Calculated properties

HSE06 run on pyrochlore bismuth platinate, V(Bi) defect finished: transition level above valence band (0/-1) = 0.02 eV, transition level below conduction band (0/-1) = 2.07 eV, transition level above valence band (-1/-2) = 0.08 eV, transition level below conduction band (-1/-2) = 2.01 eV, transition level above valence band (-2/-3) = 0.19 eV, transition level below conduction band (-2/-3) = 1.90 eV
HSE06 run on InGaZnO4 in P2/m, F on O's site next to W on In's site, an ordered alloy finished: transition level above valence band (+3/+2) = 2.43 eV, transition level below conduction band (+3/+2) = 0.56 eV
HSE06 run on alumotantite (aluminium tantalate), O(i) defect finished: transition level above valence band (+2/+1) = 0.82 eV, transition level below conduction band (+2/+1) = 4.14 eV, transition level above valence band (+1/0) = 1.06 eV, transition level below conduction band (+1/0) = 3.90 eV, transition level above valence band (0/-2) = 3.22 eV, transition level below conduction band (0/-2) = 1.74 eV
DD-RSH-CAM run on HgCuSeBr in Pmma, No. 51, Li(Hg) defect, 2f site at (0.25, 0.5, 0.72) finished: transition level above valence band (0/-1) = 1.26 eV, transition level below conduction band (0/-1) = 1.28 eV
DD-RSH-CAM run on SrZr4P6O24 in R-3, No. 148, H(i) defect finished: transition level above valence band (+1/-1) = 6.64 eV, transition level below conduction band (+1/-1) = 2.40 eV
r²SCAN with HSE06 band edges run on HgMg3S4 in Pmn2_1, No. 31, Mg(i) defect (remark: further charges may be stable) finished: transition level above valence band (+2/0) = 2.03 eV, transition level below conduction band (+2/0) = 1.19 eV
HSE06 run on wurtzite gallium(III) phosphide in P6_3mc, No. 186, Zn(Ga) defect finished: transition level above valence band (0/-1) = 0.06 eV, transition level below conduction band (0/-1) = 2.11 eV; vs experiment: GaP (F-43m): defect level above the valence band = 0.07 eV (for Zn, acceptor), defect level above the valence band = 0.07 eV (for Zn, acceptor, approximate)
r²SCAN+rVV10 with HSE06 band edges run on tetraindium triselenide (In4Se3) in Pnnm, No. 58, I(Se) defect, on the 4g position, fractional coordinates 0.36, 0.77, 0 finished: transition level above valence band (+1/0) = 0.59 eV, transition level below conduction band (+1/0) = 0.00 eV
r²SCAN with HSE06 band edges run on Bi2Si3O9 in P6_3/m, No. 176, F(O) defect, Wyckoff site 12i, x = 0.08, y = 0.66, z = 0.61 (remark: further charges may be stable) finished: transition level above valence band (+1/-1) = 4.06 eV, transition level below conduction band (+1/-1) = 1.02 eV
r²SCAN with HSE06 band edges run on benitoite-type MgKP3O9, Ba(K) defect finished: transition level above valence band (+1/-1) = 5.41 eV, transition level below conduction band (+1/-1) = 1.61 eV
DD-RSH-CAM run on K3BAs2 in C2/c, No. 15, H(i) defect finished: transition level above valence band (+1/0) = 1.10 eV, transition level below conduction band (+1/0) = 1.71 eV, transition level above valence band (0/-1) = 1.30 eV, transition level below conduction band (0/-1) = 1.51 eV
r²SCAN with HSE06 band edges run on monoclinic zinc tungsten oxide, V(O) defect, on the 4g position, fractional coordinates 0.28, 0.39, 0.06 (remark: further charges may be stable) finished: transition level above valence band (+2/+1) = 3.17 eV, transition level below conduction band (+2/+1) = 1.21 eV, transition level above valence band (+1/0) = 3.41 eV, transition level below conduction band (+1/0) = 0.98 eV, transition level above valence band (0/-1) = 4.08 eV, transition level below conduction band (0/-1) = 0.31 eV